Simulation summary

| Formula | System | Method | Remark | Base-10 logarithm of the reaction probability per incident gas molecule at 300 °C, if not blocked by the layer |
|---|---|---|---|---|
| surface reaction Ru(PF3)5_ads → Ru(PF3)4_ads + PF3_ads on Ru(0001) with an O precoverage of 5.0 × 10¹⁴ atoms/cm² | 1.59 nm² cell | harmonic transition-state theory on RPBE//rev-vdW-DF2 | the barrier may be too high, as the path starts above the reactants' lowest state; may be too fast, as any rise to the separated fragments isn't counted; further bonds break past the saddle | -37.8 |
| the reaction SiH(CH3)3* → Si(CH3)3* + H* on Mo(110) precovered with 4.5 N(CH3)2 per nm² | 1.12 nm² cell | harmonic transition-state theory on RPBE//rev-vdW-DF2 | the layer rearranges into a higher form than its reference, and a lower one may exist; may be too fast, as any rise to the separated fragments isn't counted | -31.5 |
| N2H4* decomposition to NH2NH* + H* over Rh(211) in the presence of coadsorbed ethylcyclopentadienyl (EtCp) at 1.7 nm⁻² | 1.78 nm² cell | harmonic transition-state theory on r2SCAN+rVV10//rev-vdW-DF2 | the same calculation in rev-vdW-DF2 missed its lab check on clean surfaces' barriers; any barrier to entering the layer is left out; the slab's lower magnetic state isn't used | 0.0 |
| the reaction Ir(MeCp)(cod)* → Ir(MeCp)* + cod* on Ir(111) precovered with 7.4 O per nm² | 1.61 nm² cell, cod: 1,5-cyclooctadiene | harmonic transition-state theory on RPBE//rev-vdW-DF2 | DFT didn't follow the whole path; may be too fast, as any rise to the separated fragments isn't counted | -23.8 |